elementary step CH3CCH* + * → CH2CCH* + H* on Ni2Al3(10-11) with Al termination by harmonic transition-state theory on r2SCAN+rVV10//rev-vdW-DF2 (remark: the same calculation in rev-vdW-DF2 missed its lab check on barriers) => log10(k_1/s⁻¹), forward step, T = 200 °C 2.4, log10(k_1/s⁻¹), forward step, T = 300 °C 4.2, log10(k_1/s⁻¹), forward step, T = 400 °C 5.5, log10(k_rev/s⁻¹) at 300 °C, per site at unit coverages 1.6, log10 γ at 300 °C, γ = reaction probability per gas-surface collision 0.0
gaseous GeFI, name: fluoroiodogermylene by binary-encounter-Bethe (BEB) theory on G0W0 levels//ωB97X-D3(BJ) (remark: not checked against measurements) => total electron-impact ionization cross section Q_ion(10 eV) 0.0163 Å², total electron-impact ionization cross section Q_ion(12 eV) 1.03 Å², total electron-impact ionization cross section Q_ion(15 eV) 2.60 Å², total electron-impact ionization cross section Q_ion(20 eV) 4.95 Å², total electron-impact ionization cross section Q_ion(30 eV) 7.86 Å², total electron-impact ionization cross section Q_ion(50 eV) 9.70 Å²
single Pd atom adsorbed on Re(0001) by RPBE (remark: the same calculation in r2SCAN+rVV10 missed its lab check on barriers) => ΔE_hop, easy direction 0.316 eV
bare Ru(0001), band of the antisymmetric Ga-C stretch of CH3 bonded to Ga (one mode per cell) at the reacting site after the step GaMe3 → GaMe2* + Me*, 1.0 nm² cell by r2SCAN+rVV10 (remark: such values missed their lab check in r2SCAN+rVV10; the product may have lower forms) => ω_harm 534 cm-1, harmonic freq. (deuterated, H → D) 498 cm-1
monolayer SiGeTe2 in the SnS structure, Si and Te on top, Ge and Te at the bottom, relaxed from a polar start by DFT-LDA (remark: not checked against measurements; another form is lower than the polar one) => valence band maximum with respect to the top-surface vacuum level -4.029 eV, CB edge position vs. top vacuum level -3.660 eV
vacancy-compensated Be-doped Pca2₁ HfO2, Be on 3.12% of cation sites and vacancies on 1.56% of O sites, (001) film at +2% biaxial strain, one quasi-random Hf31BeO63 cell, uniform polarization reversal with oxygen crossing the cation planes, through Pbcm by HSE06 on r2SCAN+rVV10 geometries (remark: not checked against measurements) => polarisation switching barrier 211.4 meV per formula unit
isolated Ni adatom on Pt(111) under 1.5% biaxial tensile strain by DFT (PBEsol) (remark: not checked against measurements) => ΔE_hop, easy direction 0.258 eV
boron nitride (BN) (F-43m), C incorporated on the B sublattice adjacent to a vacant B site (C_B–Va_B), charge -2, Cs symmetry, atom: the defect's C, with 4 N as neighbours by DFT (r2SCAN) => highest single-atom vibrational wavenumber with all other atoms frozen 1040 cm-1, ν̃_E (intermediate-stiffness axis, all other atoms fixed) 916 cm-1, Einstein-oscillator wavenumber ν̃_E for one atom vibrating along its axis of smallest force constant in an otherwise rigid lattice 803 cm-1
ruthenium aluminide (RuAl) (Pm-3m), Re diffusion via vacancies, starting from Re on Ru's site and a vacancy of Ru, whose lowest pair has Re moved to Al's site, rich limits set by the pure elements or spontaneous vacancies, ignoring other compounds by RPBE on r2SCAN geometries (remark: the same calculation in r2SCAN missed its lab check; an upper bound; diffusion in real samples may be far faster) => activation energy for diffusion including vacancy formation in the ruthenium-rich limit 3.61 eV, activation energy for diffusion including vacancy formation in the aluminum-rich limit 2.34 eV
reaction Sc(acac)3* → Sc(CH3C(O)CHC(CH2)O)(acac)2* + H* on Al/Sc-terminated Al3Sc(111) precovered with 1.5 acac per nm², 2.03 nm² cell, acac: acetylacetonate by optB88-vdW//rev-vdW-DF2 (remark: the same calculation in rev-vdW-DF2 missed its lab check on clean surfaces' barriers; the barrier may be too high, as the path starts above the reactants' lowest state; the layer rearranges into a higher form than its reference, and a lower one may exist; it binds differently on the clean surface) => change in transition-state energy from the clean surface, with both energies relative to the gas 0.73 eV
amorphous In-Zn-O with In:Zn = 2:1, O atom (neighbours In at 2.16 Å (which has 5 O), In at 2.16 Å (6 O), In at 2.22 Å (5 O), In at 2.41 Å (6 O); 2.7 Å from the defect) at interstitial H (charge -1; as H on metal; nearest metals In at 1.9 Å, In at 1.9 Å, In at 2.5 Å, In at 3.1 Å and In at 3.4 Å) by DFT (r2SCAN) (remark: such values missed their lab check; a learned potential made the glass; the structure isn't a minimum in HSE06; usually not the lowest form at this charge; includes a lasting rearrangement of the glass) => ¹⁷O QCC (C_Q) 3.14 MHz, EFG asymmetry parameter η 0.54
Si-terminated tetragonal MoSi2(112) with one Mo atom 3.1 Å below the surface replaced by Nb by RPBE on rescaled rev-vdW-DF2 geometries (remark: the same calculation in rev-vdW-DF2 missed its lab check on pure metals) => formation energy of substitutional Nb on the Mo site (referenced to the elemental solids) 0.21 eV, segregation energy relative to the equivalent site 5.0 Å below the surface (negative if this site is favored) -0.06 eV